Computed values

Compound & System & Theory & Remark & Result \\
\hline
SiMe3(NHSiMe3) adsorbed on a free monolayer of h-BN & 0.74 intact molecules per nm² & RPBE-D3//r2SCAN+rVV10 & not checked against measurements & adsorption energy, defined as E(adsorbate/surface) − E(surface) − E(free adsorbate) -0.51 eV \\
amorphous hydrogenated carbon (a-C:H) containing 36 at.% hydrogen (C₉₆H₅₄ model) & one triplet O2 molecule, migration bottleneck of one amorphous cell, 17 C in the ring, nearest atom of the unperturbed glass 1.63 Å from the centre, shortest contact O···H = 1.96 Å, at the saddle point & r2SCAN+rVV10 & the glass is a bond-switching model; the search can miss sites where the gas takes an electron or reacts; a lower path may be missing & atoms-in-molecules (AIM) net molecular charge -0.26 e; guest-to-free-molecule spin moment ratio 0.86; bond distance within the molecule 1.250 Å; max. glass-atom displacement 0.64 Å; glass deformation energy E_def 0.56 eV \\
F⁻ formation from gaseous CH₃CHF by electron-induced ion-pair dissociation, leaving a rearranged CH₃CH⁺ fragment & parent molecule: 1-fluoroethyl radical & ωB97M-V//ωB97X-D3(BJ) & not checked against measurements & thermodynamic threshold energy at 0 K 9.09 eV \\
amorphous Ga-Zn mixed oxide with a molar Ga-to-Zn ratio of 5:1 & H atom (neighbours Ga at 2.02 Å (which has 4 O); nearest O at 1.88 and 2.27 Å) with the most spin in its sphere at interstitial H (charge 0; as H on metal; nearest metals Ga at 2.0 Å, Ga at 2.4 Å, Ga at 2.9 Å, Ga at 3.0 Å and Ga at 3.0 Å) & r2SCAN meta-GGA & a learned potential made the glass; this form is never the stable one in HSE06 & local s spin magnetization inside the PAW sphere 0.296 electrons \\
two-atom system of uncharged Mn and Rb in free space & state: lowest found, energy reference: free atoms & scalar-relativistic CCSD(T) & not checked against measurements; less sure, as one determinant describes the pair poorly & two-body interaction energy at 1.5 Å separation 16.51 eV; two-body interaction energy at 1.6 Å separation 11.84 eV; two-body interaction energy at 2 Å separation 4.497 eV; two-body interaction energy at 2.2 Å separation 2.830 eV; two-body interaction energy at 2.4 Å separation 2.031 eV \\
loss of CO from RuH₂(CO)₄ to give RuH₂(CO)₃ in the gas phase & - & PBE0-D3(BJ)//ωB97X-D3(BJ) & not checked against measurements & BDE(0 K) 1.66 eV \\
hydroxylated (101) surface of α-cristobalite SiO₂, 4.9 OH nm⁻², all single silanols & reaction O-SiMe3* + Sn(NMe2)4 → O-Sn(NMe2)3* + SiMe3(NMe2) (inhibitor's displacement; following O-H* + SiMe3(NMe2) → O-SiMe3* + HNMe2; the grafted Si is bonded to one O of the surface), surface cell area 1.63 nm² & RPBE//r2SCAN+rVV10 & not checked against measurements & E_ads before reaction (negative = bound) 0.15 eV; ΔE_rxn from the separated reactants to the separated products 0.16 eV; E(separated products, best site found) − E(separated reactants) 0.09 eV; E(adsorbed products) − E(separated reactants), before desorption 2.30 eV \\
2×1-reconstructed Si(100) with both atoms of each dimer terminated by one Cl apiece & SiH4 adsorbed, 1.18 nm² surface unit cell & ωB97M-V//r2SCAN+rVV10 & not checked against measurements & molecular adsorption energy (negative if bound) -0.15 eV \\